DFT results

r²SCAN run on monoclinic Ga3In2N4Sb [Cm] finished: average distance from the N site to its 4 nearest neighbors = 2.080 Å
r²SCAN run on monoclinic Ga3AlN3As [Cm] finished: average distance from the N site to its 4 nearest neighbors = 1.997 Å
r²SCAN run on monoclinic InGaAlN3 [Cm] finished: average distance from the N site to its 4 nearest neighbors = 2.005 Å
HSE06 run on monoclinic In2AlGaNAs3 [Cm] finished: average distance from the N site to its 4 nearest neighbors = 2.090 Å
r²SCAN run on monoclinic InGaN2 [Cm] finished: average distance from the N site to its 4 nearest neighbors = 2.059 Å
r²SCAN run on monoclinic Al5N3As2 [Cm] finished: average distance from the N site to its 4 nearest neighbors = 1.964 Å